Q: What does ωB97M-V with measured sublimation enthalpies give for the reaction Ni(iPr-dad)2(g) + 12 HCOOH(g) → Ni(s) + 4 HCN(g) + 24 CO(g) + 26 H2(g) (iPr-dad: 1,4-diisopropyl-1,4-diazabutadiene) (remark: this method missed its lab check)?
A: The reaction enthalpy at 298 K is 26.45 eV.

Task: estimate the CCSD(T) with measured sublimation enthalpies result for the reaction WBr5(g) + 5/2 CH3CH2OH(g) → W(s) + 5/2 CH3CHO(g) + 5 HBr(g), per W atom deposited.
Answer: reaction enthalpy at 298 K 2.05 eV

Task: estimate the ωB97M(2) with measured sublimation enthalpies and rev-vdW-DF2's formation energy of the solid result for the reaction 1/2 [ScCl3]2(g) + 5/2 SiH2I2(g) → ScSi(s) + 3/2 SiCl2(g) + 5/2 H2(g) + 5 I(g) (remark: the same calculation in ωB97M-V missed its lab check).
Answer: reaction enthalpy at 298 K 12.09 eV

Task: estimate the ωB97M(2) with measured sublimation enthalpies result for the reaction MoH2Cp2(g) + 6 O3(g) → Mo(s) + 8 CO2(g) + 2 CO(g) + 6 H2(g) (remark: the same calculation in ωB97M-V missed its lab check).
Answer: reaction enthalpy at 298 K -47.91 eV